the reaction Rh(C2H4)2(Cp)* + O* → Rh(C2H4)2* + cyclo[CH(O)CHCHCHCH]* on Rh(211) was studied in r²SCAN+rVV10//rev-vdW-DF2 (remark: this method puts whole depositions too far uphill; a pose with a barely broken bond is lower; the slab's lower magnetic state isn't used), where its ΔE_rxn (species adsorbed separately) equals -0.77 eV. Y11Ni4In9 [Cmmm] (r2SCAN structure, axes c < a < b) was studied in r2SCAN, where its mean Fermi velocity v_F equals 3.90 ×10⁵ m/s. The etch step *MoO2 + *Cl → MoO2Cl(g) (the Mo is an adatom, and takes Cl from the terrace) on Mo(110) with 3.6×10¹⁴ Cl/cm² on its terrace (1.12 nm² cell) was studied in r²SCAN+rVV10 (remark: not checked against measurements; the open-shell product is less sure), where its ΔE_rxn (to separated products) equals 6.22 eV, its product desorption energy equals 5.79 eV and its E_des of the product from its lowest-energy adsorbed state found equals 6.06 eV. Within transition-state theory on optB88-vdW//r²SCAN+rVV10, the reaction O-[C4H12NSi]* + MoO2Br2 → O-MoOBr2(O[C4H12NSi])* at a full inhibitor layer of bis(dimethylamino)dimethylsilane (bound by SiMe2(NMe2)2 + H* → SiC4H12N* + C2H7N; 1.8 per nm²), less one molecule per cell, on amorphous Al2O3 with 7.2 OH/nm² (1.11 nm² cell, gas at 10 Pa) (remark: not checked against measurements; an unconfirmed saddle; one patch of a glass that a learned potential made; other bonds change too; the product can fall back, so it assumes a further step that takes 1 s; the slab has a lower form; with estimated vibrations) is found to have a lg(r_net / s⁻¹) per site, competing pathways excluded, T = 250 °C of -4.4, a lg(r_net / s⁻¹) per site, competing pathways excluded, T = 400 °C of -6.5 and a lg(r_net / s⁻¹) per site, competing pathways excluded, T = 550 °C of -7.9. Within ωB97M-V//r²SCAN+rVV10 with a CCSD(T) cluster correction, the etch step (*O)Si(CH3)3 + H2O(g) → (*O)Si(CH3)2(OH) + CH4(g) (H2O replacing CH3) on trimethylsilylated α-cristobalite SiO2(101) with 2.4 OSiMe3 and 2.4 OH per nm² (1.63 nm² cell) (remark: r2SCAN+rVV10 missed its lab check on barriers) is found to have an intrinsic activation energy (relative to the adsorbed reactant) of 2.50 eV, a ΔE_TS (relative to the separated reactants) of 1.74 eV and a backward barrier from the adsorbed product state of 3.30 eV. L12 ZrRh3 was studied in RPBE + Boltzmann transport with electron-phonon scattering (remark: the same calculation in r2SCAN missed its lab check), where its electron-phonon resistivity ρ_e-ph at T = 295 K equals 13.6 μΩ·cm and its EMFP at 295 K (ρλ product / phonon-limited resistivity) equals 5.45 nm. Within r²SCAN on HSE06 geometries, Ge on Si's site next to interstitial C in diamond cubic Si [Fd-3m] (charge -1, spin 1/2, about Cs symmetry, nucleus: Si with 4 Si at 2.37 to 2.44 Å, 3.37 Å from the atom with the most spin) (remark: the isotropic part lacks core polarization) is found to have a ²⁹Si Fermi contact term of -56.5 MHz and a ²⁹Si anisotropic hyperfine parameter b (with A∥ = a + 2b) of 2.73 MHz. Within r²SCAN+rVV10, t-ZrO2:Y (P42/nmc) with 6.25% Y on the cation sublattice and 1.56% charge-compensating V_O on the O sublattice (clamped to the polar phase's (111) plane at +1% biaxial strain, in its own lowest orientation, one quasi-random Zr30Y2O63 cell) is found to have a volume per cation of 34.13 Å³ and a σ_in-plane, mean (+ tensile, − compressive) of 2.6 GPa. Within ωB97M(2)//PBE0-D3(BJ), the gas-phase reaction Ca(allyl)2 → Ca(allyl) + allyl (remark: not checked against measurements) is found to have a DH_298 (bond dissociation enthalpy) of 241.1 kJ/mol. Within r²SCAN+rVV10, the reaction CHO2* → H* + CO2 at a full inhibitor layer of HCOOH (bound by HCOOH → CHO2* + ½ H2; 7.4 per nm²) on W(110) (clean surface) (1.48 nm² cell) is found to have a C–H separation at the saddle point for the bond that breaks of 1.48 angstrom, a shorter of the two scissile oxygen–tungsten bond distances at the transition state of 2.05 angstrom, a longer of the two scissile O–W bond lengths in the TS geometry of 3.18 angstrom, a lower bound on ν_imag of the transition state of 549 cm-1 and a ZPE correction to E_a of -0.18 eV. Within r²SCAN+rVV10, the (10-10) 180° domain wall in wurtzite Al0.917Ga0.083N (the zigzag inversion boundary IDB*, one random arrangement of 216 sites) is found to have a single-domain lattice parameter a of 3.109 angstrom and a unit-cell parameter c in the single-domain state of 4.993 angstrom. Within r²SCAN with a full core hole, an O atom (neighbours Ga at 1.85 Å (which has 5 O), Zn at 1.92 Å (4 O), Zn at 1.94 Å (4 O)) in a-InGaZnO (In:Ga:Zn = 1:3:2) (defect-free, quenched sample 3, 1 eV broadening, energy scale calibrated to ZnO's measured peak) (remark: not checked against measurements; a learned potential made the glass) is found to have an O K-edge absorption cross section at the 1st of 3 peaks of 1.27 Mb, a X-ray absorption cross-section σ at the 2nd of 3 O K-edge peaks of 0.49 Mb and an O K-edge XANES peak cross-section (peak 3 of 3) of 0.47 Mb. Within RPBE//rev-vdW-DF2, the elementary step cyclo[C(CH3)(SiI3)CHCHCHCH]* → cyclo[C(CH3)(SiI2)CHCHCHCH]* + I* on ScSi(010) (Sc/Si termination, lattice parameters c < a < b) (remark: it probably has a faster way to split; no saddle, as the path falls straight to the products; a reactant or product has no intact minimum) is found to have an energy of the highest point on the proposed path relative to the gas-phase reactant of -1.48 eV. Within DD-RSH-CAM, C on Be's site in wurtzite BeO [P63mc] is found to have a shortest C–O bond length, q = -4 of 1.43 angstrom and a magnitude of the C displacement from its lattice site for defect charge -4 of 1.75 angstrom. Within HSE06 on r²SCAN+rVV10 geometries, an α-In2Se3-type monolayer of In2S3 in its polar form (the polar form is taken with its fourfold metal below and sixfold above, in an applied vertical field D/ε0, positive upward, atoms held fixed) (remark: not checked against measurements) is found to have an electronic contribution to the vertical polarizability per unit area over ε_0 (field derivative of the potential step) of 7.62 angstrom. Within r2SCAN, amorphous indium gallium zinc oxide (In:Ga:Zn = 4:1:1 in atomic ratio) with interstitial oxygen (charge 0, as a peroxide ion, with O bonded to Zn at 2.01 Å, In at 2.21 Å, In at 2.65 Å, and O bonded to In at 2.20 Å, In at 2.26 Å) (remark: a learned potential made the glass) is found to have an interatomic distance in the O–O bond of 1.478 angstrom, a highest defect-mode frequency in the harmonic, fixed-host approximation of 864 cm-1 and a mean Bader charge on those oxygen atoms of -0.70 e.